Computed values

Within PBEsol, rutile TiO2 with 1 Si for Ti in 8 formula units ((001) film at +2% biaxial strain, space group C2, the ideal rutile cell's axes a ≤ b) (remark: not checked against measurements; functionals disagree on how polar it is; the cell is polar, so this may be a frozen ferroelectric's response; undoped rutile TiO2 comes out much too soft; includes local shifts around the defects) is found to have an ionic polarization from formal charges of 5.0 μC/cm².
Within r²SCAN molecular dynamics, the O PKA in magnesium monoxide [No. 225] (single 20.6 eV recoil event in a 184-atom cell at 0 K, 6-fold Mg coordination, launched ~3° from [110] and 44° from the vector to a bonded neighbour, initial line of flight passing 0.2 Å from the O atom 3.0 Å ahead) is found to have a potential energy over the perfect crystal's (at 27.66 fs) of 14.64 eV, a potential energy over the perfect crystal's (at 43.52 fs) of 16.04 eV, a potential energy over the perfect crystal's (at 62.27 fs) of 15.86 eV, a potential energy over the perfect crystal's (at 92.27 fs) of 14.76 eV, a potential energy over the perfect crystal's (at 139.59 fs) of 14.82 eV and a potential energy over the perfect crystal's (at 208.84 fs) of 13.37 eV.
Within PBEsol + dilute-defect thermodynamics, antisite nickel on the aluminum sublattice in Al3Ni [No. 62] (one of 4 equivalent .m. sites per conventional cell) (remark: not checked against measurements) is found to have an effective (Arrhenius) formation energy at 300 °C (stoichiometric crystal) of 1.44 eV, an effective (Arrhenius) formation energy at 300 °C (0.2 at.% excess Al) of 2.85 eV and an effective (Arrhenius) formation energy at 300 °C (0.2 at.% excess Ni) of 0.39 eV.
LaPt2Ge2 [No. 14] (r2SCAN-relaxed structure, b < c < a) was studied in r²SCAN+SOC + Boltzmann transport with a constant mean free path (remark: not checked against measurements), where its transverse orbital magnetoresistance Δρ/ρ (averaged over three axes, with field times mean free path at 100 T nm) equals 3.7 %, its transverse orbital magnetoresistance Δρ/ρ (averaged over three axes, with field times mean free path at 1000 T nm) equals 88 %, its longitudinal orbital magnetoresistance Δρ/ρ (averaged over three axes, with field times mean free path at 100 T nm) equals 1.8 % and its longitudinal orbital magnetoresistance Δρ/ρ (averaged over three axes, with field times mean free path at 1000 T nm) equals 28 %.
Within PBEsol, wurtzite AlN with Ca on 8.33% of the cation sites and O on 8.33% of the anion sites (stress-free, one quasi-random Al44Ca4N44O4 cell, single domain) (remark: not checked against measurements) is found to have an elastic constant C11 of 331 GPa, an elastic constant C12 of 136 GPa, an elastic constant C13 of 109 GPa, an elastic constant C33 of 292 GPa and an elastic constant C44 of 98 GPa.
Within ωB97X-D3(BJ), the homogeneous gas reaction in which WCl6 and SiH2I2 swap ligands to yield WCl5I and SiH2ClI is found to have an activation entropy at 298 K and 1 bar (from separated reactants, singlet path) of -177.8 J/(mol K) and a zero-point contribution to the activation enthalpy (from separated reactants, singlet path) of 4.3 kJ/mol.
Mo(OH)Cl4* dissociation into MoCl4* and OH* on Mo(110) was studied in rev-vdW-DF2, where its Mo-O distance in the transition state (breaking bond) equals 2.57 Å, its magnitude of the transition state's imaginary frequency (rigid slab) equals 245 cm-1, its net Bader charge on the adsorbate in the transition state equals -1.95 e and its zero-point correction to the forward barrier equals -0.04 eV.
Within r²SCAN-D4//ωB97X-D3(BJ), the gas-phase dissociative electron attachment e⁻ + SbH2(OMe) → SbH(OMe) + H⁻ (remark: not checked against measurements) is found to have a thermochemical threshold energy at 0 K of 1.98 eV.
MoO2Cl2 adsorbed on a full inhibitor layer of trichloro(propyl)silane (bound by Si(nPr)Cl3 → SiC3H7Cl2* + Cl*; 1.7 per nm²) on bare TiN(100) slab (1.78 nm² supercell, gas pressure 10 Pa) was studied in transition-state theory on optB88-vdW//r²SCAN+rVV10 (remark: not checked against measurements; with estimated vibrations), where its log10 of the equilibrium fractional coverage by the intact molecule, ignoring reactions (400 °C) equals 0.0.
an unsupported (101) nanosheet comprising 8 cationic layers of orthorhombic Pca21-ZrO2 (biaxially strained by -1.5%, positive and negative faces capped with OH⁻ and H⁺ respectively, 1 of each per 36 Å² cell, polar axis [001]) was studied in r²SCAN+rVV10 (remark: the same calculation in HSE06 missed its lab check; sensitive to the arrangement of H; the k-mesh can miss a band edge), where its ionisation energy (from the bulk band edge, polarization's positive face) equals 6.26 eV and its ionisation energy (from the bulk band edge, polarization's negative face) equals 6.29 eV.
Within r²SCAN-D4//ωB97X-D3(BJ), dissociative electron attachment to gas-phase BaF yielding F⁻ and Ba (remark: not checked against measurements) is found to have a thermochemical threshold energy at 0 K of 3.07 eV.
Within RPBE//rev-vdW-DF2, Cp adsorbed on Ru(10-11) (remark: the same calculation in rev-vdW-DF2 missed its lab check) is found to have a formation energy (against CH4(g) and H2(g)) of 5.35 eV.
Chromium at the hafnium position in hafnium zirconate [No. 65] was studied in G0W0 from r²SCAN + r²SCAN relaxation energies (remark: less sure for a partly filled d or f shell; the host's gap may be too narrow; not converged with the cell's size; not checked against measurements), where its transition level above valence band (+2/+1) equals 0.77 eV.
Within HSE06 on r²SCAN geometries, interstitial H (charge 0; as H on metal; nearest metals Ga at 2.0 Å, Ga at 2.7 Å, Ga at 2.8 Å, Ga at 3.0 Å and Ga at 3.1 Å) in amorphous indium gallium oxide with an atomic In:Ga ratio of 1:2 (remark: not checked against measurements; a learned potential made the glass; this form is never the stable one in HSE06) is found to have a standard deviation of the whole ESR pattern from In, Ga and H hyperfine splittings of 23.8 mT, a standard deviation of the whole ESR pattern from In, Ga and H hyperfine splittings (without the nucleus that adds most) of 6.7 mT and a participation ratio of the spin (as a share of a cell of about 180 atoms) of 0.017.
Within RPBE, an isolated Ru adatom at the A step of stepped Ag(111) (square microfacet) (remark: the same calculation in r2SCAN+rVV10 missed its lab check on metal adatoms; the adatom is metastable, as it's lower once it enters or rearranges the surface) is found to have an adsorption energy at the step's foot, from the free atom (negative if bound) of -2.756 eV.
substitutional N on the O site in amorphous In-Ga-O (In:Ga = 1:5) (O site, d(Ga–O) = 1.85, 1.86 Å and d(In–O) = 2.18 Å in the defect-free cell) was studied in DD-PBE0 (remark: a learned potential made the glass; not checked against measurements, and a related check on crystals missed; one site in one model), where its transition level below conduction band (+1/-1) equals 1.12 eV and its transition level above valence band (+1/-1) equals 2.86 eV.